triclinic copper iodide CuI3 (space group P-1), neutral interstitial O (O_{i}), in the copper-rich limit, using a cell of 32 atoms / r2SCAN meta-GGA / E_form 0.27 eV
monoclinic CdZn3S2Se2 (space group Cm) / DFT (PBEsol) / bulk modulus B0 67 GPa
Ta4Rh, (110) film, about 10 Å thick ({310} on the underlying cubic axes), with Ti for the outermost Ta / DFT (PBEsol) / calculated band gap 0.00 eV
tetragonal Ru-In compound RuIn2 (space group P4/mmm), neutral In vacancy (V_{In}), in the indium-rich limit, using a cell of 24 atoms / r2SCAN meta-GGA / E_form 2.24 eV
CsRbBi2H2 (space group P1) / HSE06 hybrid DFT (remark: doubtful: it includes the strain energy of another functional's geometry) / enthalpy of mixing ΔH_mix from the C2/m end members CsBiH and RbBiH 2.906 meV/atom
monoclinic calcium silver iridium fluoride CaAg2IrF8 (space group P2/m), neutral Ag vacancy (V_{Ag}), 36-atom supercell, elemental reference states / DFT (PBEsol) / E_form 0.13 eV
tetragonal Ta-Co-Al compound TaCo6Al (space group P4/mmm) / AM05 / calculated band gap 0.00 eV
monoclinic CsKNiC4N4 (space group C2/c), neutral K vacancy (V_{K}), periodic cell with 44 atoms / r2SCAN meta-GGA / net μ_spin per cell 1 Bohr magnetons / largest on-site spin moment 0.268 Bohr magnetons
rhombohedral magnesium zinc selenide Mg3Zn4Se7 (space group R3m), substitutional Al impurity at the Zn site (Al_{Zn}) (site 3 of 4), dopant: Al, 25% / HSE06 hybrid DFT (remark: doubtful: the k-mesh, or the interpolation on it, may be too coarse) / calculated largest energy gap near the Fermi level 1.879 eV
monoclinic lanthanum platinum germanide La2Pt2Ge3 (space group P21/m), substitutional Y impurity at the La site (Y_{La}) (9-fold site), 1 of 8 replaced / DFT (PBEsol) / substitution energy 0.39 eV
monoclinic Nb2W2S3Se5 (space group Pm), neutral S antisite on the Se site (S_{Se}) (site 5 of 5), periodic cell with 24 atoms / rev-vdW-DF2 / DOS within ~0.4 eV of EF 0.448 states/eV per atom
AgAlSe2 (space group R-3m), (10-10) surface, 4.3 Å film / PET-MAD-S 1.6 (machine-learned potential) / surface energy 0.79 J/m²
orthorhombic palladium platinum sulfide PdPtS4 (space group Fdd2) / HSE06 hybrid DFT / DOS within ~0.4 eV of EF 0.355 states/eV per atom
orthorhombic Ta-W-Nb-Mo compound Ta2W6NbMo (space group Amm2) / optB86b-vdW / DOS within ~0.4 eV of EF 0.483 states/eV per atom
tetragonal lanthanum iridium boride LaIr4B4 (001) (space group P42/n), slab thickness = 4.0 Å / rev-vdW-DF2 (remark: doubtful: it includes the strain energy of another functional's geometry) / surface energy 2.25 J/m²
orthorhombic Ag-Cu-Au-Sn compound AgCuAu2Sn2 (010) (space group Cmme), slab thickness = 19.9 Å / HSEsol / calculated band gap 0.00 eV